With RPBE on r2SCAN geometries, we obtain for one impact of a neutral 25 eV Br atom on Si(100)-(2×1), with one Br on each dimer atom (incident along the normal, on a line that passes 0.93 Å from Br 2.1 Å above the top and 0.70 Å from Si at the top, slab at 0 K, at the moment of the greatest force on the projectile) (remark: not checked against measurements; one trajectory, not a mean) a potential energy (relative to the slab at rest and the projectile far away) of 9.38 eV. Calculations on one impact of a neutral 75 eV Ar atom on bare Cu(111) (incident along the normal, aimed at a point 0.1 Å from the middle of the widest gap between the top atoms, on a line that passes 1.36 Å from Cu at the top and 1.47 Å from Cu at the top, slab at 0 K, at the moment of the greatest force on the projectile) with r2SCAN meta-GGA (remark: not checked against measurements; one trajectory, not a mean) yield a potential energy (relative to the slab at rest and the projectile far away) of 36.24 eV. Calculations on one impact of a neutral 5 eV H atom on rearranged form of amorphous Al2O3 with F (incident along the normal, aimed at a point 0.1 Å from the highest Al atom, on a line that passes 0.84 Å from F 1.3 Å above the top and 0.10 Å from Al at the top, slab at 0 K, at the moment of the greatest force on the projectile) with RPBE on r2SCAN geometries (remark: not checked against measurements; one trajectory, not a mean; a learned potential made the glass) yield a potential energy (relative to the slab at rest and the projectile far away) of 2.56 eV. With RPBE on r2SCAN geometries, we obtain for one impact of a neutral 5 eV O atom on reconstructed amorphous SiO₂ with F (incident along the normal, aimed at a point 0.1 Å from the highest Si atom, on a line that passes 0.89 Å from F 0.8 Å above the top and 0.10 Å from Si 0.4 Å below the top, slab at 0 K, at the moment of the greatest force on the projectile) (remark: not checked against measurements; one trajectory, not a mean; a learned potential made the glass) a potential energy (relative to the slab at rest and the projectile far away) of 1.80 eV. With RPBE on r2SCAN geometries, we obtain for one impact of a neutral 25 eV Ar atom on fluorinated monoclinic HfO₂ ((-111) face) with 18.3 F per nm², after substitution of 2 F for O at 4.6 per nm² (incident along the normal, on a line that passes 0.85 Å from F 2.1 Å below the top and 1.61 Å from Hf 2.9 Å below the top, slab at 0 K, at the moment of the greatest force on the projectile) (remark: not checked against measurements; one trajectory, not a mean) a potential energy (relative to the slab at rest and the projectile far away) of 7.90 eV. Calculations on one impact of a neutral 25 eV Br atom on β-Si₃N₄(0001), bare and reconstructed (incident along the normal, on a line that passes 1.78 Å from N 0.8 Å below the top and 0.46 Å from Si 1.9 Å below the top, slab at 0 K, at the moment of the greatest force on the projectile) with r2SCAN+rVV10 on r2SCAN geometries (remark: not checked against measurements; one trajectory, not a mean) yield a potential energy (relative to the slab at rest and the projectile far away) of 10.08 eV.